DFT results

Compound & Space group & Case & Method & Result \\
\hline
TiAgZnGa & Pmmm & - & PBEsol+DMFT & largest long-lived d-shell local moment in the paramagnetic state 0.290 Bohr magnetons; largest instantaneous d-shell moment m$_{inst}$ 1.731 Bohr magnetons; quasiparticle mass enhancement 1.227 \\
Cd$_{2}$Fe$_{3}$Si & R$\bar{3}$m & +2.4% biaxial strain in the (0001) plane, other dimensions held & PBEsol+DMFT & largest long-lived d-shell local moment in the paramagnetic state 2.032 Bohr magnetons; largest instantaneous d-shell moment m$_{inst}$ 2.409 Bohr magnetons \\
NiB & Cmcm & +6.75% shear strain between [100] and [010] & PBEsol+DMFT & largest long-lived d-shell local moment in the paramagnetic state 0.025 Bohr magnetons; largest instantaneous d-shell moment m$_{inst}$ 1.054 Bohr magnetons; quasiparticle mass enhancement 1.163 \\
AgCoPd$_{2}$As$_{2}$ & P$\bar{4}$m2 & on the lattice of RhCoPd2As2 & PBEsol+DMFT & largest long-lived d-shell local moment in the paramagnetic state 0.413 Bohr magnetons; largest instantaneous d-shell moment m$_{inst}$ 1.468 Bohr magnetons; quasiparticle mass enhancement 1.376 \\